Calculations on V_O near the m-HfO₂(001)/a-SiO₂ interface (at a depth of 2.0 Å in amorphous SiO₂ from interface 1, 2-fold coordinated by Si) with HISS (remark: one site in one model; a metastable level in HSE06; the same calculation in HSE06 missed its lab check) yield a thermodynamic transition level ε(+2/+1) referenced to the valence band maximum of monoclinic HfO₂ of 4.94 eV.